Simulation summary

We ran DFT (PBE) on Ru2BeAl (space group No. 225) and found that its magnetization M is 0.00 μ_B/atom.
When Rb2KScBr6 (space group Fm-3m) is calculated with r2SCAN+rVV10, the atomic volume is 36.2 Å³/atom.
We ran r2SCAN+rVV10 on Cs2Te2 (space group No. 65) and found that its magnetization M is 0.00 μ_B/atom.
We ran at 0 K, r2SCAN on BaBPO5 (barium borophosphate) (space group No. 152) and found that its largest linear electro-optic coefficient at constant strain is 0.47 pm/V, its clamped n³r along the optimal direction is 2.2 pm/V and its maximum clamped n³r/ε (ε along the applied field) is 0.28 pm/V.